r²SCAN gives the O–H complex (O_i–H_i) in Ge (germanium) (at the measured lattice, charge +1, C2 symmetry, local vibrational mode: the 5th highest of 5) a proportion of the vibrational mode's kinetic energy localised on the hydrogen of the defect of 0.39, a modal KE fraction (nearby Ge, maximum of 4 values) of 0.12, a fraction of the mode's kinetic energy on a nearby Ge atom (2nd largest contribution among 4 such atoms) of 0.12, a mode kinetic energy fraction on the 3rd-largest contributor of 4 nearby Ge atoms of 0.06, a normalized kinetic energy distribution (KED) weight of the Ge atom contributing 4th most to the mode out of 4 nearby of 0.06 and a kinetic energy fraction of the mode localized on the larger contributor of the 2 Ge neighbors at 1.90 Å from the defect O of 0.03.

RPBE on rescaled r²SCAN geometries predicts that a freestanding nanowire (growth direction [110], diameter 0.63 nm) of cubic Ta (tantalum) (space group No. 229) (8 atoms per repeat) (remark: this method missed its lab check on elements' work functions) has an electron work function of 3.63 eV.

PBEsol predicts that Ru (hcp) bicrystal with a (30-34) symmetric tilt boundary, rotation axis [1-210] (remark: not checked against measurements) has a W_sep of 5.14 J/m2.

r²SCAN predicts that the C–C complex (C_Al–C_Al) in alpha-alumina (space group No. 167) (charge -4, C1 symmetry, local vibrational mode: the 4th highest of 5, shared by the defect's C and C) (remark: its lab check passed, but had no case like this) has a harmonic vibrational frequency of 1067 cm⁻¹ and a harmonic wavenumber for ¹²C → ¹³C isotopic substitution at both C sites of the defect of 1043 cm⁻¹.